Calculations on the Cl$_{C}$–P$_{Si}$ center in 4H-SiC (4H polytype, charge -1, spin 1/2, on the hexagonal site of C and the quasi-cubic site of Si, about C1 symmetry, nucleus: Si with 4 C at 1.88 to 1.90 Å, 2.67 Å from the atom with the most spin) with DD-PBE0 on HSE06 geometries yield a spin-up minus spin-down electron count in the atom's Voronoi cell of 0.064 electrons.

With r2SCAN on HSE06 geometries, we obtain for Hf$_{Ga}$ in cubic GaP (charge -1, spin 1, about C3v symmetry, nucleus: Ga with 4 P at 2.34 to 2.37 Å, 3.91 Å from the atom with the most spin, mean of 3 alike) a spin-up minus spin-down electron count in the atom's Voronoi cell of 0.024 electrons.

With HSE06, we obtain for the Sn$_{Si}$–Cu$_{i}$ center in c-Si (charge 0, spin 1/2, about C2v symmetry, nucleus: Si with 4 Si at 2.35 to 2.36 Å, 4.8 Å from the atom with the most spin, mean of 2 alike) (remark: probably depends on the cell's size) a spin-up minus spin-down electron count in the atom's Voronoi cell of 0.030 electrons, an integrated s spin density inside the atomic PAW sphere of 0.008 electrons and a N$_p$↑ − N$_p$↓ in the atom's PAW sphere of 0.008 electrons.

Calculations on Al on Si's site next to a vacancy of O in HfSiO4 (I41/amd) (charge 0, spin 1/2, about Cs symmetry, nucleus: Hf with 8 O at 2.11 to 2.28 Å, 3.63 Å from the atom with the most spin) with PBEsol on HSE06 geometries yield a spin-up minus spin-down electron count in the atom's Voronoi cell of 0.008 electrons.

With DD-PBE0 on HSE06 geometries, we obtain for the Ta$_{Hf}$–Y$_{Hf}$ center in monoclinic HfO$_2$ (charge -1, spin 1/2, about C1 symmetry, nucleus: Hf with 7 O at 2.01 to 2.28 Å, 3.4 Å from the atom with the most spin) a spin-up minus spin-down electron count in the atom's Voronoi cell of 0.010 electrons.

Calculations on Ti on Al's site next to Zr on Al's site in wurtzite AlN (P63mc) (charge +1, spin 1/2, about Cs symmetry, nucleus: Ti with 4 N at 1.94 to 2.07 Å, part of the defect and with the most spin) with r2SCAN on HSE06 geometries yield a spin-up minus spin-down electron count in the atom's Voronoi cell of 0.746 electrons.

Calculations on Cr$_{Ga}$ in cubic GaAs (charge -1, spin 2, about Cs symmetry, nucleus: Ga with 4 As at 2.43 to 2.47 Å, 3.99 Å from the atom with the most spin, mean of 2 alike) with HSE06 yield a spin-up minus spin-down electron count in the atom's Voronoi cell of 0.013 electrons, an integrated s spin density inside the atomic PAW sphere of 0.007 electrons and a N$_p$↑ − N$_p$↓ in the atom's PAW sphere of 0.006 electrons.

With r2SCAN on HSE06 geometries, we obtain for the Ca$_{Ga}$–P$_{N}$ center in wurtzite GaN (charge 0, spin 1/2, about C3v symmetry, nucleus: P with 3 Ga at 2.23 Å and 1 Ca at 2.61 Å, part of the defect and with the most spin) a spin-up minus spin-down electron count in the atom's Voronoi cell of 0.590 electrons.